tetragonal Sr6MgAg intermetallic (No. 139), (100) facet, 8.6 Å thin film / PBEsol / work function: 2.69 eV
LaZnNiGe2 (I-4m2), (100) surface, 4.1 Å film / PBEsol (remark: doubtful) / work function: 3.96 eV
(10-11) hexagonal barium silicide surface (No. 191), 14.5 Å thin film / LDA / work function: 3.29 eV
monoclinic Pt2Pd2Sn intermetallic (No. 12), (100) facet, 9.4 Å thin film / r2SCAN / work function: 4.80 eV
tetragonal Ru2IrSi3 (ruthenium iridium silicide) (No. 123), (110) facet, 10.4 Å thin film / PBEsol / work function: 4.93 eV
tetragonal MoAl intermetallic (No. 129), (100) facet, 4.8 Å thin film / WC / work function: 4.14 eV
Fe4Zn3 (I4/mmm), (001) surface, 10.0 Å film / r2SCAN (remark: doubtful) / work function: 4.19 eV
orthorhombic Ti6Ru5Ir intermetallic (No. 71), (001) facet, 6.5 Å thin film / r2SCAN / work function: 4.60 eV
TaNbVW, (110) film, about 11 Å thick, with Hf for the outermost Nb / SCAN+rVV10 / work function: 4.70 eV
MgAg3Zn3 intermetallic, thin (0001)-oriented layer, about 9 Å thick, orientation given in the ordered crystal's axes, with gold in place of the outermost silver / r2SCAN / work function: 4.54 eV
tetragonal Mg2IrSi2 (magnesium iridium silicide) (No. 127), (100) facet, 12.4 Å thin film / r2SCAN / work function: 4.11 eV
Ag3Cu, (0001) film, about 9 Å thick, with Mg for the outermost Ag / r2SCAN / work function: 4.20 eV
PtPd3Cu3 (R-3), (0001) surface, 8.7 Å film / HSE06 / work function: 5.23 eV
monoclinic TaTe3 (tantalum telluride) (No. 11), 2D sheet, 1L / rVV10 / work function: 4.58 eV
(311) bcc chromium metal surface, 5.5 Å thin film / HSE12s / work function: 4.09 eV; vs measured: Cr (Im-3m): work function = 4.5 eV (approximate)
TiRhGe (titanium rhodium germanide), thin (11-20)-oriented layer, about 9 Å thick, orientation given in the ordered crystal's axes, with iridium in place of the outermost rhodium / r2SCAN / work function: 4.60 eV
(100) orthorhombic As1 Rh1 Te1 surface (No. 29), 9.2 Å thin film / PBEsol / work function: 4.81 eV
monoclinic ordered PtS0.75Se0.75Te0.5 (No. 8), 2D sheet, layer count 2 / LDA (remark: doubtful) / work function: 5.51 eV
monoclinic Sc2CoSi2 (scandium cobalt silicide) (No. 12), (010) facet, 5.9 Å thin film / r2SCAN / work function: 4.01 eV
orthorhombic Ge1 Sc1 Se3 (No. 36), 2D sheet, layer count 2 / r²SCAN+rVV10 / work function: 5.69 eV
Co2Ag (P-3m1), (10-10) surface, 4.5 Å film / PBEsol / work function: 4.82 eV
(100) tetragonal ordered Ta3W0.5Mo0.5 surface (No. 139), 9.1 Å thin film / PBEsol / work function: 4.77 eV
tetragonal Ir3Ga2Al intermetallic (No. 123), (101) facet, 8.6 Å thin film / optB86b-vdW / work function: 4.51 eV
Cu2SnS3, (010) film, about 11 Å thick (on the ordered crystal's own axes), with Te for the outermost S / PBEsol / work function: 4.10 eV